First-principles data

1. cubic HfCs2I6 (Fm-3m), (110)-oriented surface, terminated by a half layer of I, with Cs2HfI2 beneath, from the bulk band edges: HSE06 ionization energy 6.5 eV
2. monoclinic C4H10N2O10Zn (C2/c), (001)-oriented surface, H-terminated, with O and H beneath, from the bulk band edges: r²SCAN+rVV10 ionization energy 7.2 eV
3. Ag2Al2Te3S (C2), (110) surface, ending in S over Al, from the bulk band edges: HSE06 ionization energy 5.9 eV
4. hexagonal Nb2Cs3Cl9 (P6_3/mmc), (10-10)-oriented surface, terminated by a half layer of CsCl, with 2 Cl, CsNb, Cl, 2 Cl, Cl, CsNb, 2 Cl and CsCl beneath, from the bulk band edges: HSE06 ionization energy 4.5 eV
5. pinchite (Hg5O4Cl2), (010)-oriented surface, terminated by a half layer of Hg, with Cl beneath, from the bulk band edges: r²SCAN ionization energy 6.6 eV
6. cubic Zn3CdS4 (P-43m), (100)-oriented surface, terminated by a half layer of Zn, with 2 S beneath, from the bulk band edges: HSE06 ionization energy 6.3 eV
7. alpha-Ca2SiO5H2, (100)-oriented surface, H-terminated, with O, O (out of SiO), Si (out of SiO), Ca, O, OH and O beneath, from the bulk band edges: r²SCAN ionization energy 6.2 eV
8. zinc-blende GaSb (F-43m), (100)-oriented surface, terminated by a half layer of Ga, with Sb beneath, from the bulk band edges: HSE06 ionization energy 4.5 eV; vs lab value: GaSb (F-43m): ionisation energy 4.76 eV
9. orthorhombic TaTlS3 (Pnma), (101)-oriented surface, terminated by Tl (out of TlS2), with S, Tl, 2 S (out of TlS2) and Ta beneath, from the bulk band edges: r²SCAN ionization energy 4.7 eV
10. Sr4Hf3SnO12 (P-1), (001) surface, ending in 2 O over 2 Hf, from the bulk band edges: HSE06 ionization energy 6.7 eV
11. monoclinic Sn5Zn2Hg3Cu10S20 (C2), (20-1)-oriented surface, terminated by CuS (out of CuS2), with Sn, CuS2 and Hg beneath, from the bulk band edges: r²SCAN ionization energy 5.4 eV
12. trigonal InGeSe3 (P-31m), (10-12)-oriented surface, Se-terminated, with Se, InGe, Se and Se beneath, from the bulk band edges: r²SCAN+rVV10 ionization energy 6.0 eV
13. cubic HfOS (P2_13), (111)-oriented surface, terminated by 3 O, with Hf beneath, from the bulk band edges: r²SCAN ionization energy 6.5 eV
14. triclinic Cr2CuO6 (P-1), (010)-oriented surface, terminated by a half layer of Cu, with O beneath, from the bulk band edges: r²SCAN ionization energy 6.1 eV
15. monoclinic Na2O2·8H2O (C2/c), (10-1)-oriented surface, terminated by 2 H, with H beneath, from the bulk band edges: HSE06 ionization energy 5.8 eV
16. orthorhombic ZnSe2O5 (Pbcn), (110)-oriented surface, O-terminated, with Zn beneath, from the bulk band edges: r²SCAN ionization energy 6.9 eV